Simulation summary

vdW-DF-cx predicts that HRhS₂ (Pmn2₁, No. 31) has a K0 of 40 GPa. PET-MAD-S 1.6 (machine-learned potential) predicts that PbSn₄Te₅ (C2/m, No. 12) has a K0 of 38 GPa. DFT (PBEsol) predicts that Mn₃MoCo₄ (I4/mmm, No. 139) (remark: doubtful) has a K0 of 239 GPa. MACE-MPA-0 (machine-learned potential) predicts that SrMg₂Cu₂ (I4/mmm, No. 139) has a K0 of 39 GPa. r2SCAN meta-GGA gives BSi₂As (I-42d, No. 122) a K0 of 114 GPa. PET-MAD-S 1.6 (machine-learned potential) predicts that KLaSTe (R3m, No. 160) has a K0 of 32 GPa. DFT (PBEsol) predicts that Mg₃MoP₄ (Pmn2₁, No. 31) has a K0 of 57 GPa. MACE-MPA-0 (machine-learned potential) predicts that Lu4Si3GeS4 (I-42m) has a K0 of 109 GPa. PET-OMat-S (machine-learned potential) predicts that AgPd3AuSn (P1) has a K0 of 130 GPa. DFT (PBEsol) gives TaWGe₂Si₂ (Cmmm, No. 65) a K0 of 195 GPa. DFT (PBEsol) gives ordered Cu₃Sn₀.₅Ge₀.₅ (P-6m2, No. 187) a K0 of 138 GPa. DFT (PBEsol) gives TiAg₅ (P4/mmm, No. 123) a K0 of 121 GPa. r2SCAN meta-GGA gives RuAl₂ (Fddd, No. 70) a K0 of 186 GPa. N12 gives Rb₂KTlBr₄ (P2/m, No. 10) a K0 of 14 GPa. rVV10 gives WPt2SSe5 (P3m1) a K0 of 46 GPa. MACE-MPA-0 (machine-learned potential) predicts that Cd₂Si₂P₃As (C2, No. 5) has a K0 of 75 GPa.